At the r2SCAN level, RbLiSiF6 [P3m1] shows a V/N of 16 Å³/atom.

According to a learned potential, harmonic, on a structure that the potential relaxed and DFT didn't, Sr3GeN [Pnma] has a MLIP-predicted lowest ω_opt(Γ) (< 0 if imaginary) of 46 cm^-1, a highest zone-centre mode wavenumber from an ML force field neglecting LO/TO splitting of 397 cm^-1, a lowest cell-doubling zone-boundary phonon frequency (MLIP, imaginary modes shown as negative) of -102 cm^-1, a largest imaginary phonon frequency from a machine-learning potential (given as negative, 0 if none) of -102 cm^-1 and a highest phonon wavenumber calculated with a machine-learning force field of 410 cm^-1.

At the anisotropic Eliashberg theory in r2SCAN level, CaIrAl [Cmcm] shows a r2SCAN superconducting critical temperature from the anisotropic Eliashberg equations of 0.3 K.

At the r2SCAN level, BaZn(BO3)F [P-6] shows a high-frequency dielectric constant of 2.90, a lowest zone-center optical phonon frequency of 119 cm^-1, a highest phonon frequency at Γ with the non-analytical term correction of 1348 cm^-1 and a mean wavenumber of the polar vibrational modes of 155 cm^-1.

According to r2SCAN+rVV10, LiHF2 [R-3m] has a mass per unit volume of 2.34 g cm⁻³, a formation energy ΔE_cp relative to the most competing phases of -18 meV atom⁻¹ and an E_coh of 3.92 eV atom⁻¹. In the lab, LiHF2 (R-3m) shows a density of 2.22 g/cm³.

At the r2SCAN+rVV10 level, Cd6As [P4/mmm] shows a mass per unit volume of 8.00 g cm⁻³, a formation energy ΔE_cp relative to the most competing phases of 77 meV atom⁻¹, an E_coh of 1.55 eV atom⁻¹ and a N(E_F) of 0.32 per eV per atom.

At the r2SCAN level, LiSr2Ge3 [Fmmm] shows a plasmonic FOM (−Re ε/Im ε) at 300 nm of 0.03, a 300 nm reflectivity of 41 % and a T_vis (daylight, 10 nm thick film) of 33 %.

According to r2SCAN, Cu7Sb [P4/mmm] has a V/N of 13 Å³/atom.

According to r2SCAN, Co4BeGaSi2 [P4/mmm] has a shear modulus μ of 120 GPa and an elastic modulus of 307 GPa.

At the HSE06 level, Bi2MgO6 [P42/mnm] shows a theoretical E_g (direct) of 1.04 eV. In experiments on it, the optical gap is 1.8 eV (diffuse reflectance).

According to PBEsol, Reuss's bound at 300 K, Y2ScTc [Pnma] has a PBEsol Reuss bulk modulus K_R at 300 K of 63 GPa.

At the an independent-particle absorption spectrum (r2SCAN+rVV10, shifted to HSE06's gap) level, SnOF2 [C2/c] shows a birefringence (λ = 589 nm) of 0.134, a RI at 589 nm of 1.69 and a theoretical blueshift of the optical absorption onset from the electronic band gap of 0.39 eV.

According to r2SCAN, ThRu2SiC [Cmcm] has a theoretical E_gap of 0.0 eV.

According to r2SCAN, PbIF [Pnma] has a high-frequency dielectric constant of 5.50.

At the r2SCAN+rVV10 level, InGaS3 [R3m] shows a highest hole effective mass in any crystal direction of 26.75 m_0, an energy separation between the highest and second-highest valence bands at the VBM k-point of 0.27 eV, a minimum energy separation to the next conduction band for states near the CBM of 2.08 eV, a minimum energy spacing between the highest and second-highest valence bands near the band edge of 0.00 eV, an energy of the lowest opposite-spin conduction state above the conduction band minimum of 0.00 eV and a splitting between the spin-up and spin-down valence band maxima of 0.00 eV.

According to r2SCAN, ZrAuAl [Pnma] has a root mean square Fermi velocity of 3.99 10⁵ m/s.

According to r2SCAN+rVV10, K2PtH4 [I4/mmm] (spin-paired calculation) has a mass per unit volume of 3.73 g cm⁻³ and an E_coh of 2.94 eV atom⁻¹.

According to r2SCAN, Ni3Zn5 [Cmmm] has a formation energy of -0.2 eV atom⁻¹.

At the r2SCAN level, BaPt3P [P4/nmm] shows a mass per unit volume of 12.84 g cm⁻³, a formation energy ΔE_cp relative to the most competing phases of 35 meV atom⁻¹, an E_coh of 5.35 eV atom⁻¹ and a N(E_F) of 0.47 per eV per atom.

According to r2SCAN+rVV10, TlI3 [R-3m] has a magnetic moment per atom of 0.0 μB per atom.

According to time-dependent LDA, Re7Tc2 [R-3m] has a main EELS peak energy (TDDFT) of 28.6 eV.

At the r2SCAN+rVV10 level, Cs3H(SH)2 [C2] shows a formation energy of -0.8 eV atom⁻¹.

According to HSE06, of the electrons alone, at long wavelengths, cubic fluoroperovskite RbBeF3 has a n_max − n_min of 0.000 and an index of refraction (n) of 1.540. Experimentally, RbBeF3 (phase not stated) has a refractive index of 1.338 (at 589 nm).

At the r2SCAN level, SrZn(SCN)4 [C2] shows a static k value of 6.